DFT results

Q: What does PET-OMat-S (machine-learned potential) give for MgMnPt4Au2N2 in I4/mmm (remark: not the ground state)?
A: The C44 is 38.72 GPa and the ν_H is 0.407.

Task: estimate the PET-MAD-S 1.6 (machine-learned potential) result for CdZn3Se3Te in R3m.
Answer: C44 20.79 GPa, ν_H 0.303, longitudinal wave speed c_L in a polycrystal 3.947 km s⁻¹, aggregate shear-wave velocity V_S 2.097 km s⁻¹ and θ_D^el 236.7 K

Q: What does PET-MAD-S 1.6 (machine-learned potential) give for LuZrPSe in R3m?
A: The C44 is 71.23 GPa, the ν_H is 0.263, the longitudinal wave speed c_L in a polycrystal is 4.838 km s⁻¹, the aggregate shear-wave velocity V_S is 2.744 km s⁻¹ and the θ_D^el is 331.4 K.

Task: estimate the PET-OMat-S (machine-learned potential) result for Sc2Se3 in R-3.
Answer: C44 29.91 GPa, ν_H 0.240, longitudinal wave speed c_L in a polycrystal 4.491 km s⁻¹, aggregate shear-wave velocity V_S 2.626 km s⁻¹ and θ_D^el 296.4 K